DFT results

Within DFT-r2SCAN, an N vacancy plus H close to the interface between Si3N4 and a polar face of GaN (distance from interface 2 6.0 Å, within GaN, (000-1) N-face in contact with Si3N4) (remark: one site in one model; not checked against measurements) is found to have a binding energy of H (positive for bound) referenced to the H interstitial 4.9 Å deep in GaN, EF at the conduction-band minimum of GaN of 1.52 eV.